According to DFT (r2SCAN), a Ti substitutional on Y in cubic yttrium sesquioxide [Ia-3, cubic] (Y site, CN = 6 (O), d_avg = 2.28 Å, M = 1 μB (q = +2), 0 μB (q = +1), metastable at q = +1) (remark: one charge would lose its carrier to a band; such energies were too low in their lab check) has a vertical photoluminescence energy for electron capture at charge +2 of 3.88 eV.
According to HISS, the W interstitial in m-hafnium(IV) oxide (N↑ − N↓ equivalent to 1 μB at q = +1 and 0 μB at q = 0) (remark: the spin is unsure; such values missed their lab check) has a vertical photoluminescence energy for electron capture at charge +1 of 0.46 eV and a Franck-Condon photoionization energy for electron release from charge 0 of 2.25 eV.